We ran r²SCAN on Ti2NbBi in P4/mmm and found that its main component Vzz of the EFG tensor at Ti is -7.42 ×10²¹ V/m², its titanium electric field gradient (EFG) asymmetry parameter is 0.14, its size of the Ti NMR quadrupolar coupling CQ is 44.3 MHz, its highest zero-field quadrupole resonance frequency of the Ti nuclei is 9.48 MHz, its main component Vzz of the EFG tensor at Nb is -11.6 ×10²¹ V/m² and its niobium electric field gradient (EFG) asymmetry parameter is 0.00.
When C7H6BrN3O in P-1 is calculated with r2SCAN+rVV10, the C44 is 6.2 GPa, the C55 is 12.7 GPa, the C66 is 11.0 GPa, the C14 is -3.1 GPa, the C15 is -5.2 GPa and the C16 is 4.0 GPa.